DFT results

Task: estimate the revPBE result for a (0001) slab of corundum-type In2O3 (R-3c, #167) (12.1 Å film).
Answer: EA 4.76 eV
In experiments on In2O3 (Ia-3), the electron affinity is 4.5 eV.

Q: What does DFT-PBEsol give for the (100) surface of rutile-type ZrO2 (P42/mnm) (9.7 Å film)?
A: The surface energy per unit area is 1.21 J/m^2.
Experiment gives ZrO2 (amorphous) a mean surface energy of 0.7 J/m² (surface enthalpy, derived from calorimetric data).

Task: estimate the DFT-PBEsol result for a neutral In-on-As antisite (next to 1 Al and 3 In) in In2Ga2AlAs5 (R3m) (40-atom cell).
Answer: average outward displacement of the defect's nearest neighbors 0.135 Å and displacement d_max of the most displaced host atom 0.294 Å

Q: What does r2SCAN+D3(BJ) give for Mo4S5Te3 (P3m1, #156)?
A: The unit-cell edge length a is 3.296 Å and the lattice constant c is 26.10 Å.

Q: What does DFT-PBE give for a neutral In-on-Al antisite (site 1 of 2) in InGa2Al2Sb5 (Cm) (30-atom cell)?
A: The average outward displacement of the defect's nearest neighbors is 0.128 Å and the displacement d_max of the most displaced host atom is 0.133 Å.

Task: estimate the DFT-PBEsol result for a (010) slab of Ni2GeSi (Pmc21, #26) (17.2 Å film).
Answer: work function 4.44 eV

Task: estimate the DFT-PBE result for Sn3Ge3Si4 (Cm, #8).
Answer: unit-cell edge length a 7.238 Å, lattice parameter b 4.206 Å, lattice constant c 17.21 Å, density 4.393 g cm⁻³, nearest-neighbor distance averaged over all atoms 2.509 Å and avg. distance from Sn to its 4 NNs 2.613 Å

Task: estimate the DFT-PBEsol result for Ga substituting for Cd in Ni2CdO4 (I41/a) (1 in 4).
Answer: D(E) averaged from about 0.4 eV below to about 0.4 eV above EF 0.441 states/eV per atom, spin polarisation of the electronic states near the Fermi level 74.95 %, M_tot per cell 8.965 μB and largest local spin magnetic moment μ_spin 0.860 μB